Calculated properties

Bi1 Mn2 O6 V1 [Cmcm]; PBE+U; largest spin moment on one atom 4.580 μB